Calculated properties

We ran HSE on P on Si's site with added H near the interface of nitrided SiO2 on the polar faces of 4H-SiC (0.7 Å into the 4H-SiC from interface 1 (4H-SiC Si face (0001), SiO₂ nitrided)) (remark: one site in one model; this method missed its lab check) and found that its +2/0 trap level above the valence band edge of 4H-SiC is 1.04 eV.